According to rev-vdW-DF2, the reaction CHCCHC* + O* → CCHCC* + OH* on Ir(211) has a C-H distance in the transition state (breaking bond) of 1.53 Å, a H-O distance in the transition state (forming bond) of 1.13 Å, a magnitude of the transition state's imaginary frequency (rigid slab) of 848 cm-1, a net Bader charge on the adsorbate in the transition state of -1.24 e and a zero-point correction to the forward barrier of -0.15 eV.
At the PBE0-D3(BJ)//ωB97X-D3(BJ) level, the gas-phase dissociative ionization e⁻ + SiF2(OSiMe3) → SiF(OSiMe3)⁺ + F + 2 e⁻ (remark: not checked against measurements) shows a thermochemical threshold energy at 0 K of 13.46 eV.
According to PBEsol, wurtzite ZnO:Ge with 4.17% cation-site substitution and 4.17% of cation sites vacant for charge compensation (zero external stress, random alloy modelled by one Zn44Ge2O48 SQS) (remark: the same calculation in r2SCAN+rVV10 missed its lab check; the gap is narrow, which makes responses unsure) has an optical permittivity perpendicular to c of 5.07 and an optical permittivity along c of 5.13.
At the transition-state theory on HSE06-D3(BJ)//r2SCAN+rVV10 level, the reaction [C2H3O2]* + RuCp2 → C5H5* + [C2H3O2]Ru(C5H5) (RuCp2 = bis(cyclopentadienyl)ruthenium) at a full inhibitor layer of acetic acid (bound by AcOH + NH2* → C2H3O2* + NH3; 4.3 per nm²) on amorphous Si3N4, surface groups: 4.3 NH2/nm² + 4.3 NH/nm² (1.16 nm² supercell, gas pressure 10 Pa) (remark: not checked against measurements; from a constrained structure, not a true saddle; its edge-sharing tetrahedra may be unusually reactive; one patch of a glass that a learned potential made; the slab has a lower form; with estimated vibrations) shows a log10 of the rate constant of the reaction from the adsorbed state in s⁻¹ (250 °C) of -36.4.
According to r2SCAN-D4/SMD//B3LYP-D4, the Si(OH)3-OSi(OH)3 + HF2⁻ + NH4⁺ reaction (aqueous, Si-O cleavage, SiO2 cluster model) (extra explicit H2O: 3, etchant: 1 mol/L, preassociated, mechanism: associative) (remark: this method missed its lab check; the change with temperature is unreliable) has a log10 of the Eyring rate per bond in s⁻¹ (80 °C, 1 mol/L of preassociated etchant) of 6.2.
According to RPBE//rev-vdW-DF2, the reaction Si3H8* → SiH3SiH2* + SiH3* on Si-terminated C49-TiSi2(021) (axes a < c < b) (remark: an adsorbate has partly split; further bonds break past the saddle; the reactant is unbound in this method, so this means little) has an activation barrier from the adsorbed reactant of 0.16 eV.
At the harmonic transition-state theory on rev-vdW-DF2 level, the reaction C6H6* → cyclo[CCHCHCHCHCH]* + H* on Si-terminated hexagonal MoSi2(10-11) (remark: this method missed its lab check on barriers) shows a log10 of the forward rate constant in s⁻¹ (200 °C) of 2.9, a log10 of the forward rate constant in s⁻¹ (300 °C) of 4.5, a log10 of the forward rate constant in s⁻¹ (400 °C) of 5.7, a log10 of the backward rate constant in s⁻¹ (300 °C, per site at unit coverages) of 2.4 and a log10 of the reaction probability per collision from the gas (300 °C) of -6.5.
According to HSE06, F_i in a-In-Ga-O (In:Ga = 1:2) (mean over 3 sites with 2 In + 1 Ga around the defect's anion, Fermi level at the conduction band minimum, against ½F2) (remark: a learned potential made the glass; not checked against measurements) has a formation energy (charge -1) of -3.19 eV.